DFT results

crystal	symmetry	case	functional	result
InRh<sub>2</sub>Y<sub>2</sub>	C2/m	La<sub>Y</sub>, 1 out of 12	r2SCAN	density of states within about 0.4 eV of the Fermi level 0.611 states/eV per atom
IrRh5Al6	C2/m	Ga substituting for Al (next to 2 Ir and 6 Rh), 1 in 18	BEEF-vdW	density of states within about 0.4 eV of the Fermi level 0.350 states/eV per atom
body-centered cubic Au	-	Rh<sub>Au</sub>, 1 out of 32	HISS	density of states within about 0.4 eV of the Fermi level 0.258 states/eV per atom
Y2InN	R-3m	-	optB86b-vdW	density of states within about 0.4 eV of the Fermi level 0.559 states/eV per atom
Ca2PdAu	P4/mmm	-	optB88-vdW	density of states within about 0.4 eV of the Fermi level 0.458 states/eV per atom
Pd<sub>3</sub>Te<sub>2</sub>	Cmcm	Pt<sub>Pd</sub> (9-fold site), Pt doping level: 5.56%	r2SCAN+SOC	density of states within about 0.4 eV of the Fermi level 0.530 states/eV per atom
Ga<sub>6</sub>Pd<sub>4</sub>Ca	P-6m2	-	PBEsol	density of states within about 0.4 eV of the Fermi level 0.359 states/eV per atom; shear modulus (Hill average) 24.39 GPa; Young's modulus (Hill average) 68.23 GPa; elastic constant C11 135.6 GPa; elastic constant C12 96.31 GPa; elastic constant C13 103.0 GPa
Hf<sub>2</sub>SrN<sub>3</sub>	C2/m	P<sub>N</sub> (4-fold site), 1 out of 15	HSE06	density of states within about 0.4 eV of the Fermi level 0.225 states/eV per atom
IrZr<sub>3</sub>	C2	Co<sub>Ir</sub>, 1 out of 8	PBEsol	density of states within about 0.4 eV of the Fermi level 1.139 states/eV per atom
PtCo<sub>2</sub>FeN	P4/mmm	-	optPBE-vdW	density of states within about 0.4 eV of the Fermi level 0.971 states/eV per atom; spin polarisation near the Fermi level -54.86 %; largest spin moment on one atom 2.664 μB
Sr2AgGeSi2	Fmmm	-	r2SCAN	density of states within about 0.4 eV of the Fermi level 0.189 states/eV per atom
Ga<sub>2</sub>Ta<sub>4</sub>N	Pbam	-	HSEsol+SOC	density of states within about 0.4 eV of the Fermi level 0.283 states/eV per atom
NbTa<sub>2</sub>Si<sub>3</sub>C<sub>6</sub>	P3m1	Ge<sub>C</sub> (site 6 of 6), 1 out of 24	rev-vdW-DF2	density of states within about 0.4 eV of the Fermi level 0.228 states/eV per atom
L12 Cu<sub>3</sub>Au	Pm-3m	Mg<sub>Cu</sub>, Mg doping level: 16.7%	HISS	density of states within about 0.4 eV of the Fermi level 0.241 states/eV per atom
Al<sub>4</sub>CuTi	I4/mmm	W<sub>Ti</sub>, 1 out of 4	rSCAN	density of states within about 0.4 eV of the Fermi level 0.557 states/eV per atom
Zr<sub>2</sub>Hf<sub>2</sub>SiC<sub>2</sub>	Cmcm	-	HSE06	density of states within about 0.4 eV of the Fermi level 0.331 states/eV per atom; energy of mixing from Zr4SiC2 and Hf4SiC2 in the Cmcm structure 15.83 meV/atom
hexagonal Laves phase V<sub>2</sub>Zr	-	Ti<sub>V</sub> (site 2 of 2), 1 out of 24	PBEsol	density of states within about 0.4 eV of the Fermi level 1.586 states/eV per atom
Ir<sub>5</sub>TiMg<sub>2</sub>B<sub>2</sub>	P4/mbm	Cu<sub>Ir</sub> (4-fold site), 1 out of 20	PBEsol	density of states within about 0.4 eV of the Fermi level 0.239 states/eV per atom
Nb<sub>2</sub>Ta<sub>5</sub>Ti	I4/mmm	-	PBEsol	density of states within about 0.4 eV of the Fermi level 1.395 states/eV per atom
Sn<sub>4</sub>AuPd	P4/mmm	Cd<sub>Sn</sub>, Cd doping level: 6.25%	PBEsol	density of states within about 0.4 eV of the Fermi level 0.410 states/eV per atom
YFeSi	P4/nmm	-	OFR2	density of states within about 0.4 eV of the Fermi level 0.835 states/eV per atom
Pb<sub>3</sub>Ir<sub>4</sub>Ge	Pmm2	-	r2SCAN-L	density of states within about 0.4 eV of the Fermi level 0.409 states/eV per atom
MgMn2Zn3Se6	P-62m	-	r2SCAN	density of states within about 0.4 eV of the Fermi level 0.038 states/eV per atom; spin polarisation near the Fermi level 86.17 %; largest spin moment on one atom 4.429 μB
LaRuIrB2	I-4m2	-	r2SCAN	density of states within about 0.4 eV of the Fermi level 0.328 states/eV per atom